Calculated properties

r2SCAN+rVV10 predicts that orthorhombic C5H6N2O2 (space group #72) has a computed lowest direct bandgap of 3.66 eV.
r2SCAN predicts that monoclinic IrNa2Fr2O4 (space group #12) has a computed lowest direct bandgap of 0.82 eV and a computed band gap including spin-orbit coupling of 0.67 eV.
HSE06 gives rhombohedral SnK6Br8 (space group #148) a computed lowest direct bandgap of 4.32 eV, a computed band gap including spin-orbit coupling of 4.12 eV and a computed lowest direct bandgap including spin-orbit interaction of 4.20 eV.
HSE06 gives tetragonal U2CuLiO2Se2 (space group #115) a computed lowest direct bandgap of 1.44 eV.
HSE06 predicts that trigonal TiMn2Sr3O9 (space group #164) has a computed lowest direct bandgap of 2.97 eV.
HSE06 gives monoclinic PuAcN2Br (space group #11) a computed lowest direct bandgap of 1.89 eV.
HSE06 gives KMnScF6 (space group P-31c) a computed lowest direct bandgap of 5.71 eV.
HSE06 predicts that rhombohedral HeSiO2 (space group #167) has a computed lowest direct bandgap of 8.81 eV and a computed band gap including spin-orbit coupling of 8.80 eV.
HSE06 predicts that tetragonal KTlS2H2 (space group #87) has a computed lowest direct bandgap of 2.75 eV, a computed band gap including spin-orbit coupling of 2.48 eV and a computed lowest direct bandgap including spin-orbit interaction of 2.49 eV.
r2SCAN+rVV10 predicts that rhombohedral CdBr2 (space group #166) has a computed lowest direct bandgap of 3.45 eV.
HSE06 gives NaTlTiCl6 (space group P312) a computed lowest direct bandgap of 2.57 eV, a computed band gap including spin-orbit coupling of 2.43 eV and a computed lowest direct bandgap including spin-orbit interaction of 2.55 eV.
HSE06 predicts that orthorhombic VSrOF5 (space group #57) has a computed lowest direct bandgap of 5.13 eV and a computed band gap including spin-orbit coupling of 5.13 eV.